First-principles data

crystal	symmetry	system	method	result
perovskite strontium hafnium sulfide	Pnma	lead substituting for strontium (Pb_Sr), 1 in 8	r2SCAN+rVV10	calculated widest gap in the density of states around EF 1.797 eV; calculated HOMO-LUMO gap 1.797 eV
Ta2MoSi2(100) slab	P4/mbm	9.8 Å film	HSE03	work function 4.51 eV
PtAg2(10-11) slab	P-3m1	9.2 Å film	PET-MAD-S 1.6 (machine-learned potential)	surface energy σ 1.43 J/m²
Ca2AgAu3Si2S8	P2	-	SCAN+rVV10	CBM effective mass 0.31 m0
Hf3N	P6322	-	PBEsol	ΔEf -1.08 eV/atom
HT-TiPtGe	Pnma	(010) surface, 3.9 Å film	r2SCAN+SOC	average DOS within approximately ±0.2 eV of the Fermi level 0.895 states/eV per atom
hafnium disulphide (HfS2)	I41/amd	phosphorus substituting for sulfur (P_S), 1 in 16	PET-OMat-S (machine-learned potential)	ΔE_sub 2.52 eV
Li8Pb3(110) slab	C2/m	8.1 Å film	r²SCAN	work function 3.77 eV